When InGa$_2$P$_3$ (P3m1) is calculated with HSE06@PBE, the theoretical lowest direct bandgap is 1.542 eV.
We ran PBE+D3(BJ) on W$_4$S$_7$Se (P3m1) ((0001) in-plane biaxial strain of +1%) and found that its theoretical lowest direct bandgap is 1.244 eV.
We ran PET-OMat-S (machine-learned potential) on Ru$_3$Ga$_2$Sb$_2$ (C2/m) (remark: without LO-TO splitting) and found that its ω$_{max}$(Γ) is 239 1/cm.
We ran GGA-PBE on rock salt TaC (-1% uniaxial strain parallel to [111]) and found that its density of electronic states g(E) within roughly 0.2 eV on either side of the Fermi level is 0.321 states/eV per atom, its average Fermi velocity is 9.406 10⁵ m/s, its E$_{strain}$ is 1.526 meV atom⁻¹ and its uniaxial normal stress (compression negative) is -4.179 GPa.